Calculated properties

Compound	Symmetry	System	observed	Functional	Remark	Result
InAlPAs(11-20) surface	P3m1, #156	8.1 Å thick film	-	PBE+D3	-	E_vac − E_CBM 3.9 eV
vanadium mononitride(10-10) surface	P6_3/mmc, #194	9.5 Å thick film	VN (Fm-3m): work function = 3.56 eV	LDA	-	work function φ 4.6 eV
zirconium trisulfide	P2_1/m, #11	-	-	GFN1-xTB (tight binding)	doubtful: it relaxed to a cell whose proportions differ from the given one's by over 8%	B0 54 GPa
PZT 50/50	Pm, #6	Ti_i^{0} center, 30-atom supercell, elemental reference states	-	MACE-MPA-0 (machine-learned potential)	-	formation energy E_f 1.5 eV